Simulation summary

Task: estimate the r2SCAN result for a WTeO$_6$(10$\bar{1}$0) slab (#148) (thickness t = 4.4 Å).
Answer: E$_{vac}$ − E$_{VBM}$ 9.11 eV

Task: estimate the r2SCAN result for a MoPt2-type Ni$_2$V(001) slab (thickness t = 11.1 Å) (remark: doubtful: it includes the strain energy of another functional's geometry).
Answer: surface formation energy 3.00 J/m²

Task: estimate the PBEsol result for Ge3Si7C2 (Cm).
Answer: atomic volume 16.8 Å³/atom

Q: What does r2SCAN+D3(BJ) give for an Ag$_2$Th(10$\bar{1}$1) slab (#191) (thickness t = 10.3 Å)?
A: The WF is 3.47 eV.

Task: estimate the PBEsol result for a Zn$_2$MgS$_3$(11$\bar{2}$0) slab (#160) (thickness t = 3.8 Å).
Answer: CBM depth below vacuum 3.19 eV

Task: estimate the PET-OMAD-S+D3(BJ) (machine-learned potential) result for Zn$_6$TeS$_2$Se$_3$ (#5).
Answer: VRH shear modulus G 28.49 GPa, Young's modulus E in the Hill approximation 75.12 GPa, highest Gamma-point phonon wavenumber of the calculated cell 320.6 cm-1, formation energy referenced to the P$\bar{4}$m2 phases of Zn$_2$SSe and Zn$_2$TeSe 4.008 meV/atom, Poisson's ratio ν$_H$ in the Hill approximation 0.319 and longitudinal acoustic velocity (polycrystalline average) 4.488 km/s

Q: What does MACE-MPA-0 (machine-learned potential) give for AlIn$_2$Sb$_3$ (#119)?
A: The atomic volume is 33.8 Å³/atom.

Task: estimate the PBEsol result for a (110) film of PbBi (about 12 Å thick ({100} on the underlying cubic axes), with In for the outermost Pb) (remark: doubtful).
Answer: DOS within ~0.2 eV of E$_F$ 0.404 states/eV per atom

Task: estimate the PBEsol+D3 result for a SnGeO$_4$(110) slab (#109) (thickness t = 9.4 Å).
Answer: CBM depth below vacuum 6.52 eV

When SiO2 (amorphous) is measured, the mean surface energy is 0.26 J/m² (siloxane (Si-O-Si) surface).
Task: estimate the Vashishta (force field) result for the (010) surface of SiO2 (Cc) (12.8 Å film).
Answer: surface formation energy 0.21 J/m²

Measurements on GaFe3 (Fm-3m) find an ordered moment of 1.5 μB (for Fe, 298 K, site A).
Task: estimate the r2SCAN result for L12 GaFe$_3$.
Answer: DOS within ~0.4 eV of E$_F$ 0.392 states/eV per atom, spin polarisation in the vicinity of the Fermi level -45.54 % and highest spin moment of any atom 2.530 μB

Task: estimate the PET-OMAD-S+D3(BJ) (machine-learned potential) result for In3Ga2P4As (Imm2).
Answer: Debye temperature (elastic) 301.6 K

Task: estimate the PBEsol result for a K2NiF4-type VSr$_2$O$_4$(001) slab (thickness t = 6.3 Å).
Answer: ⟨d$_{NN}$⟩ 2.121 Å, slab thickness between the outermost nuclei 3.932 Å and smallest interatomic separation 1.891 Å

Task: estimate the vdW-DF-cx result for a 2D sheet of MoSTe (#164) (4-layer-thick film).
Answer: CBM depth below vacuum 5.04 eV

Q: What does PBE+D3(BJ) give for SnTiSe$_4$ (#10)?
A: The mean interlayer distance is 5.798 Å.

Q: What does r2SCAN give for Al$_5$GaAs$_2$P$_4$ (#8) (remark: doubtful: it includes the strain energy of another functional's geometry)?
A: The formation energy referenced to the C2/m phases of GaAl$_5$As$_6$ and GaAl$_5$P$_6$ is 6.383 meV/atom.

Task: estimate the PBEsol result for the neutral oxygen interstitial in WTi$_3$Si$_8$ (#5) (calculated in a cell of 36 atoms).
Answer: DOS within ~0.4 eV of E$_F$ 0.380 states/eV per atom

Q: What does PBE give for a TiHfN(100) slab (#65) (thickness t = 13.9 Å)?
A: The surface formation energy is 2.22 J/m².

Task: estimate the HSE06@PBE result for a Ga$_6$P$_3$Sb$_2$As(100) slab (#5) (thickness t = 6.1 Å).
Answer: calculated bandgap energy 1.04 eV

Q: What does HSE06@PBE give for a MgCaH$_4$(001) slab (#11) (thickness t = 12.0 Å)?
A: The calculated E$_g$^dir is 4.540 eV.

Q: What does PET-OMAD-S (machine-learned potential) give for a silver substitutional on lithium in wurtzite LiBr (on 1 of 18 sublattice sites)?
A: The substitution energy is 2.58 eV.

Q: What does PBEsol give for the (100) surface of CuBiOTe (P4/nmm) (6.0 Å film)?
A: The WF is 3.63 eV.

Q: What does PET-OMat-S+D3(BJ) (machine-learned potential) give for a 2D sheet of GaIn$_5$Te$_3$Se$_3$ (#8) (2-layer-thick film)?
A: The cleavage energy is 0.31 J/m².

Task: estimate the PBE result for a Mo$_3$NaSe$_3$(0001) slab (#176) (thickness t = 9.0 Å).
Answer: surface formation energy 0.90 J/m²

Q: What does r2SCAN give for a lead substitutional on gallium (site 5 of 5) in AlGa$_5$N$_6$ (#156) (on 1 of 20 sublattice sites)?
A: The substitution energy is 4.93 eV.

Task: estimate the MACE-MPA-0 (machine-learned potential) result for Ni6AsP2 (P-6).
Answer: atomic volume 11.6 Å³/atom

Task: estimate the SevenNet-0 (machine-learned potential) result for Al$_2$FeF$_9$ (#164).
Answer: C$_{44}$ 81.94 GPa

Task: estimate the rev-vdW-DF2 result for Pb$_2$Sr$_2$O$_3$S (#42).
Answer: length of lattice vector a 7.688 Å, unit cell dimension b 10.50 Å and cell length c 8.390 Å

Task: estimate the PBE result for an oxygen substitutional on nitrogen (site 6 of 6) in Nb$_3$TiHf$_2$N$_6$ (#156) (x_O = 16.7%).
Answer: DOS within ~0.4 eV of E$_F$ 0.359 states/eV per atom

Q: What does PBE give for NbW (Pm-3m)?
A: The atomic volume is 16.9 Å³/atom.

Task: estimate the PBE result for an AlSc$_3$N$_4$(010) slab (#12) (thickness t = 4.7 Å).
Answer: E$_{vac}$ − E$_{VBM}$ 3.62 eV

Q: What does PBEsol give for a 2D sheet of Ga$_2$TeSe (remark: doubtful)?
A: The CBM depth below vacuum is 3.66 eV.